Computed values

ZrSi3O8 (space group P3m1, no. 156) by PBEsol → ΔE_f -2.91 eV per atom
WTiO4 (space group Pmn2_1, no. 31), 8 GPa by vdW-DF-cx → mean density of states in a window of roughly ±0.4 eV centred on E_F 0.402 states/eV per atom